Calculated properties

formula & space group & case & method & remark & E_surf [J/m^2] & measured \\
\hline
ordered InP0.8As0.2(11-20) surface & R3m & 8.5 Å thick film & DFT (PBE) & - & 0.53 & - \\
HfZrTiN3 & Imm2 & (010) surface, 9.0 Å film & DFT (PBE) & - & 1.36 & - \\
PdAu & R-3m & (11-20) surface, 7.0 Å film & DFT-LDA & - & 1.82 & - \\
tin(IV) oxide(100) surface & P42/nmc & 14.4 Å thick film & r2SCAN meta-GGA & doubtful: it includes the strain energy of another functional's geometry & 1.18 & - \\
magnesium cadmium telluride (MgCd2Te3) & P3m1 & (11-20) surface plane, 7.0 Å thick film & PBE+D3(BJ) & doubtful: it includes the strain energy of another functional's geometry & 0.48 & - \\
magnesium monoxide(001) surface & - & 10.4 Å thick film & SevenNet-0+D3(BJ) (machine-learned potential) & - & 1.31 & surface energy = 1.2 J/m² (rock-salt, (001) face) \\
cubic KSF(110) surface & Fm-3m & 11.4 Å thick film & DFT (PBE) & doubtful: it includes the strain energy of another functional's geometry & 0.17 & - \\
intermetallic NbMo(010) surface & Cmmm & 18.4 Å thick film & PET-OMat-S (machine-learned potential) & - & 2.38 & - \\
In2GaSb2As & Cm & (010) surface, 4.5 Å film & MACE-MPA-0 (machine-learned potential) & - & 0.35 & - \\
barium gold lead oxide (BaAu2PbO4) & C2/m & (010) surface plane, 3.8 Å thick film & MACE-MPA-0 (machine-learned potential) & - & 0.30 & - \\
ordered W0.8Mo0.2(010) surface & Fmmm & 6.7 Å thick film & DFT (PBEsol) & - & 3.59 & - \\
strontium nickel germanide (SrNi2Ge2) & I4/mmm & (101) surface plane, 11.5 Å thick film & DFT (PBEsol) & - & 1.19 & - \\
C49 TiSi2 & Cmcm & (001) surface, 5.3 Å film & PET-OMat-S (machine-learned potential) & - & 1.72 & - \\
palladium platinum telluride (PdPtTe2) & C2/m & (001) surface plane, 13.6 Å thick film & DFT (PBEsol) & doubtful: it includes the strain energy of another functional's geometry & 0.88 & - \\
intermetallic RuCuAl4(100) surface & I422 & 6.0 Å thick film & vdW-DF-C09 & doubtful: it includes the strain energy of another functional's geometry & 2.04 & - \\
FeCo3 & P-6m2 & (11-20) surface, 4.9 Å film & DFT (PBEsol) & doubtful: the cells may differ in a second way, such as a distortion that only some of them made, so their differences needn't come from the stated change & 2.82 & - \\
LaCuAl3 & I4mm & (100) surface, 8.6 Å film & DFT (PBE) & - & 1.27 & - \\
ordered In0.5Ga0.5As0.5P0.5(11-20) surface & P3m1 & 4.1 Å thick film & DFT (PBEsol) & doubtful: it includes the strain energy of another functional's geometry & 0.55 & - \\
zinc-blende aluminum monophosphide(110) surface & F-43m & 15.6 Å thick film & revPBE+D3(BJ) & doubtful: it includes the strain energy of another functional's geometry & 1.27 & - \\
NiO & Fm-3m & (110) surface, 5.7 Å film & rigid-ion Morse (force field) & - & 2.05 & - \\
LiAsSe2(110) surface & C2/m & 5.4 Å thick film & DFT (PBE) & doubtful: it includes the strain energy of another functional's geometry & 0.07 & - \\
rock-salt HfC & Fm-3m & (001) surface, 9.3 Å film & MACE-MPA-0 (machine-learned potential) & - & 2.02 & HfC (phase not stated): mean surface energy = 1.825 J/m² (1773 K, multiphase equilibrium) \\
hcp elemental cadmium(0001) surface & - & 7.9 Å thick film & DFT (PBEsol) & - & 0.39 & Cd (phase not stated): mean surface energy = 0.67 J/m² (573 K) \\
indium monophosphide(110) surface & - & 12.6 Å thick film & revTPSS & doubtful: it includes the strain energy of another functional's geometry & 0.58 & surface energy = 0.86 J/m² ((110) face, fracture surface energy) \\